Simulation summary

| compound | symmetry | case | theory | result |
|---|---|---|---|---|
| SrAuGe (strontium gold germanide) | P-6m2 | - | HSE06 | cell volume per atom 25 Å3/atom |
| ScVO4 (scandium orthovanadate) | Cmcm | - | r2SCAN+D3(BJ) | formation energy per atom -3.1 eV per atom |
| Ca2AsP3N8 | P1 | - | HSE06 | theoretical band gap 4.5 eV |
| MgCdO2 (magnesium cadmium oxide) | R-3m | (0001) biaxial strain, ε = +2.4% | r2SCAN | theoretical band gap 1.8 eV |